crystal & space group & theory & avg. 1NN shell distance (Nb site) [Å] \\
\hline
NbO$_2$ & C2/m & PBE & 2.057 \\